Calculated properties

[r2SCAN+rVV10] clean GaN(10-10) with adsorbed GeH4, associative (non-dissociative) adsorption at 1.01 nm⁻² (remark: at best metastable, as a reacted form is lower in r2SCAN+rVV10): shortest bond from adsorbate H to surface Ga = 1.94 Å, largest change in Ge-H bond length on adsorption = 0.046 Å